Computed values

When the homogeneous gas reaction in which ScCl3 and SiH(CH3)3 swap ligands to yield ScHCl2 and SiCl(CH3)3 is calculated with ωB97X-D3(BJ), the r(Sc–Cl) of the reacting bond in the first reactant is 2.27 Å, the Sc–Cl Mayer bond order in the first reactant (reacting bond) is 1.09, the net charge on the Sc atom in reactant 1 by Hirshfeld partitioning is 0.70 e, the separation between the Si and H atoms of the second reactant's reacting bond is 1.49 Å, the Si-H Mayer BO (reacting bond, reactant 2) is 0.94 and the silicon partial charge in reactant 2 (Hirshfeld scheme) is 0.36 e.
We ran PBE0-D3(BJ) on gaseous ScCl2 and found that its distance from the central Sc to the ligand Cl atom is 2.284 Å, its q(Sc) of the central atom, IAO is 0.98 e and its atoms-in-molecules (AIM) charge of the central Sc atom is 1.46 e.
When gaseous ScCl2(NMe2) is calculated with PBE0-D3(BJ), the distance from the central Sc to the ligand Cl atom is 2.311 Å, the distance from the central Sc to the ligand N atom is 1.937 Å, the q(Sc) of the central atom, IAO is 1.31 e and the atoms-in-molecules (AIM) charge of the central Sc atom is 1.97 e.
When gaseous ScCl (name: scandium monochloride) is calculated with ωB97X-D3(BJ) (remark: a ground state's spin is unsure), the Sc–Cl interatomic distance is 2.260 Å.
We ran ωB97X-D3(BJ) on the reactant complex (RC) of the protolysis ScCl3(g) + N2H4(g) → Sc(NH2NH)Cl2(g) + HCl(g) (multiplicity = 1) and found that its scandium–chlorine distance for the bond that the reaction cleaves is 2.31 Å, its Mayer bond order of the Sc–Cl bond broken in the reaction is 0.99, its hydrogen–nitrogen distance for the bond that the reaction cleaves is 1.02 Å, its Mayer bond order of the H–N bond broken in the reaction is 0.98, its r_Sc–N (bond formed during the reaction) is 2.22 Å and its scandium-nitrogen bond order from Mayer analysis for the bond that the reaction forms is 0.54.
When the transition state of the gas-phase silylation ScCp2Cl + SiH4 → Sc(SiH3)Cp2 + HCl (singlet PES) is calculated with ωB97X-D3(BJ), the interatomic distance R(Sc-Cl) of the cleaving bond is 2.75 Å, the Sc-Cl Mayer bond order (breaking bond) is 0.40, the interatomic distance R(H-Si) of the cleaving bond is 2.27 Å, the H-Si Mayer bond order (breaking bond) is 0.09, the forming Sc–Si bond length is 2.74 Å and the Mayer bond order of the forming Sc-Si bond is 0.79.
When gaseous ScCl2(NHtBu) is calculated with PBE0-D3(BJ), the distance from the central Sc to the ligand Cl atom is 2.308 Å, the distance from the central Sc to the ligand N atom is 1.938 Å, the q(Sc) of the central atom, IAO is 1.31 e and the atoms-in-molecules (AIM) charge of the central Sc atom is 1.99 e.
When the gas-phase protolysis Sc(N(CH3)2)3 + HCl → Sc(N(CH3)2)2Cl + HN(CH3)2 is calculated with ωB97X-D3(BJ), the d(Sc–Cl) of the new bond in the first product is 2.35 Å, the Mayer's bond order for the new scandium-chlorine bond in the first-listed product is 0.95, the partial atomic charge (Hirshfeld) on Sc in product 1 is 0.68 e, the new H–N bond length in the second product is 1.01 Å and the Mayer bond order of the new H-N bond in the second product is 0.98.